Calculated properties

Task: estimate the r2SCAN+rVV10 result for the ligand transfer F* + Ga(NMe2)3 → NMe2* + GaF(NMe2)2, which hands NMe2 to the added Al atom (originally bonded to 5 F) on (01-12) face of α-AlF3 after addition of one AlF3 formula unit (surface unit cell of 1.92 nm²).
Answer: ΔZPE of adsorption before reaction -0.02 eV

Task: estimate the r2SCAN+rVV10 result for the reaction N2H4(g) → NH2* + NH2* (dissociative adsorption; NH2 goes to the In rest atom and NH2 to the In adatom) at an adatom and the nearest rest atom (bare In and bare In) on InN (0001) surface, 2×2, In adatoms, otherwise adsorbate-free (surface cell area 1.30 nm²).
Answer: zero-point correction to E_ads before reaction 0.08 eV and difference in zero-point energy between the product and the separated reactants (product minus reactants) -0.03 eV

Q: What does r2SCAN+rVV10 give for the etch step (*O)3Si(CH3) + HF(g) → (*O)2SiF(CH3) + *OH (HF breaking the Si-O back bond) on α-cristobalite SiO2(101) with 4.9 Si-CH3 per nm² (1.63 nm² cell)?
A: The ΔZPE for reactant adsorption is 0.07 eV and the ΔE_ZPE for forming the product from the separated reactants is 0.13 eV.

Task: estimate the r2SCAN+rVV10 result for the etch step (*N)2(*NH)SiF + Cl(g) → (*N)2SiClF + *NH• (Cl• breaking the Si-N back bond (to *NH), from the Si side) on F/NH-terminated β-Si3N4(0001) (6.0 F/nm², 6.0 NH/nm²) (surface unit cell of 1.50 nm²) (remark: the gas has taken charge in one state, which semilocal DFT tends to put too low; without the halogen atom's spin-orbit coupling).
Answer: ΔZPE of adsorption before reaction 0.01 eV

Task: estimate the r2SCAN+rVV10 result for the etch step *Ga + *NH2 + HF(g) → *Ga-F + NH3(g) (HF turning NH2 into NH3; once the site has reacted with 1 HF) on GaN(10-10) surface with one NH2 on every surface Ga atom and one H on every surface N atom (0.99 nm² supercell).
Answer: ΔZPE for reactant adsorption 0.07 eV and ZPE correction to the reaction energy (separated reactants → separated products) -0.02 eV

Task: estimate the r2SCAN+rVV10 result for the reaction SbCl3(g) → SbCl2* + Cl* (dissociative adsorption; SbCl2 goes to the Ge rest atom and Cl to the Ge adatom) at an adatom and the nearest rest atom (bare Ge and bare Ge) on clean adatom-covered Ge(111)-(2×2) surface (surface cell area 1.66 nm²).
Answer: zero-point correction to E_ads before reaction 0.00 eV and difference in zero-point energy between the product and the separated reactants (product minus reactants) 0.03 eV

Q: What does r2SCAN+rVV10 give for the reaction SiH(NMe2)3 → SiH(NMe2)2* + NMe2* (dissociative adsorption) on clean ZnO(10-10) surface (wurtzite, B4) (surface cell area 1.34 nm²)?
A: The zero-point correction to E_ads before reaction is -0.02 eV and the difference in zero-point energy between the product and the separated reactants (product minus reactants) is -0.04 eV.

Q: What does r2SCAN+rVV10 give for the reaction O-GaEt2* + H2O2 → O-GaEt(OEt)* + H2O (oxidant's insertion; following O-H* + GaEt3 → O-GaEt2* + C2H6; the grafted Ga is bonded to one O and one OH of the surface) on hydroxyl-terminated β-Ga2O3(010), 5.8 terminal OH and 5.8 bridging OH per nm² (surface cell area 1.37 nm²)?
A: The zero-point correction to E_ads before reaction is 0.09 eV and the ZPE correction to the reaction energy, separated reactants → separated products is 0.02 eV.

Q: What does r2SCAN+rVV10 give for the etch step *HfCl + HCl(g) → *HfCl-Cl + H (on 1 O), where Cl is shared with Hf (HCl splitting its H-Cl bond; once the site has reacted with 1 HCl) on bare m-HfO2(-111) surface (surface unit cell of 1.31 nm²)?
A: The ΔZPE of adsorption before reaction is 0.03 eV.

Task: estimate the r2SCAN+rVV10 result for the etch step (*C)3CH + HCl(g) → (*C)2CHCl + *CH (HCl breaking the C-C back bond) on H-terminated diamond(111), one H per top-layer C atom (0.88 nm² supercell).
Answer: ΔZPE for reactant adsorption 0 eV

Task: estimate the r2SCAN+rVV10 result for the etch step (*Si)3Si(CH3) + HBr(g) → (*Si)2SiBr(CH3) + *SiH (HBr breaking the Si-Si back bond) on (111) face of silicon with all top-layer atoms singly terminated by CH3 (1.15 nm² supercell).
Answer: ΔZPE for reactant adsorption 0.02 eV and ΔE_ZPE for forming the product from the separated reactants 0.11 eV

Task: estimate the r2SCAN+rVV10 result for the reaction O-SiH2Cl* + H2O → O-SiH2(OH)* + HCl (co-reactant's ligand exchange; following O-H* + SiH2Cl2 → O-SiH2Cl* + HCl; the grafted Si is bonded to one O of the surface) on amorphous InGaZnO4 with 6.9 OH per nm² (1.16 nm² cell) (remark: one patch of a glass that a learned potential made).
Answer: zero-point correction to E_ads before reaction 0.12 eV

Task: estimate the r2SCAN+rVV10 result for the reaction O-AlMe(OiPr)* + H2O → O-Al(OH)(OiPr)* + CH4 (co-reactant's ligand exchange; following O-H* + AlMe2(OiPr) → O-AlMe(OiPr)* + CH4; the grafted Al is bonded to two O of the surface) on hydroxylated monoclinic ZrO2(-111), with 4.5 bridging OH per nm² (1.33 nm² cell) (remark: includes a rearrangement of the surface).
Answer: zero-point correction to the adsorption energy of the unreacted molecule 0.10 eV

Q: What does r2SCAN+rVV10 give for the etch step H(g) → H (on the site's neighbour Si), with the surface's Si-Si parted (the first reaction of H• near the Ge-Si back bond of (*Ge)(*Si)(*SiCl)GeCl) on Si0.5Ge0.5(100)-(2×1), with one Cl on each dimer atom (near the site: one Si that starts bonded to Si at 2.35, Si at 2.37, Si at 2.38 and Ge at 2.41 Å, 1.22 nm² cell) (remark: one random arrangement of the alloy)?
A: The ΔZPE for reactant adsorption is 0.03 eV and the ΔE_ZPE for forming the product from the separated reactants is 0.19 eV.